{"formula": "Ga2SiS", "sg": "I-42d", "case": "ε_[100] = +2%, uniaxial", "xc": "DFT-PBEsol", "strain energy per atom [meV atom⁻¹]": 1.704, "σ (uniaxial, tension positive) [GPa]": 1.309}
{"formula": "Ba2ReH7", "sg": "Cm", "case": "+1.6% biaxial strain in the (001) plane, other dimensions held", "xc": "DFT-PBEsol", "strain energy per atom [meV atom⁻¹]": 2.082, "mean in-plane stress (negative in compression) [GPa]": 1.457}
{"formula": "Cd4Zn3S6Se", "sg": "R3m", "case": "-1% (0001) biaxial strain", "xc": "Stillinger-Weber (force field)", "strain energy per atom [meV atom⁻¹]": 2.130, "mean in-plane stress (negative in compression) [GPa]": -1.505}
{"formula": "Bi2OS2", "sg": "P4/nmm", "case": "+6.75% shear strain between [001] and [100]", "xc": "PET-OMat-S+D3(BJ) (machine-learned potential)", "strain energy per atom [meV atom⁻¹]": 4.631, "shear stress component [GPa]": 1.027}
{"formula": "Ca2SnSe2S", "sg": "Imm2", "case": "ε_biax = +2.25% in the (001) plane, all other strains zero", "xc": "DFT-PBEsol", "strain energy per atom [meV atom⁻¹]": 9.829, "mean in-plane stress (negative in compression) [GPa]": 2.659}
{"formula": "Zn3HgW2O8", "sg": "P1", "case": "-1.2% uniaxial strain along [001]", "xc": "PET-MAD-S 1.6 (machine-learned potential)", "strain energy per atom [meV atom⁻¹]": 0.319, "σ (uniaxial, tension positive) [GPa]": -0.593}
{"formula": "zinc-blende CdTe", "sg": "F-43m", "case": "+0.8% uniaxial strain along [110]", "xc": "DFT-r2SCAN", "strain energy per atom [meV atom⁻¹]": 0.275, "σ (uniaxial, tension positive) [GPa]": 0.313}
{"formula": "Mg2C", "sg": "Fm-3m", "case": "-1.5% biaxial strain in the (001) plane", "xc": "vdW-DF-cx", "strain energy per atom [meV atom⁻¹]": 5.152, "mean in-plane stress (negative in compression) [GPa]": -4.207}
{"formula": "SiC", "sg": "Cmmm", "case": "+1.6% biaxial strain in the (001) plane", "xc": "SCAN+rVV10", "strain energy per atom [meV atom⁻¹]": 6.461, "mean in-plane stress (negative in compression) [GPa]": 4.465}
{"formula": "ordered ZnSe0.5Te0.5", "sg": "R3m", "case": "+1% (0001) biaxial strain", "xc": "DFT-r2SCAN", "strain energy per atom [meV atom⁻¹]": 1.575, "mean in-plane stress (negative in compression) [GPa]": 1.129}
{"formula": "BiInO3", "sg": "Pna21", "case": "+2.4% biaxial strain in the (001) plane", "xc": "DFT-r2SCAN", "strain energy per atom [meV atom⁻¹]": 9.352, "mean in-plane stress (negative in compression) [GPa]": 4.430}
{"formula": "ordered Ca2SiSe3.5S0.5", "sg": "Pm", "case": "ε_biax = +1.6% in the (100) plane, all other strains zero", "xc": "DFT-r2SCAN", "strain energy per atom [meV atom⁻¹]": 3.211, "mean in-plane stress (negative in compression) [GPa]": 1.198}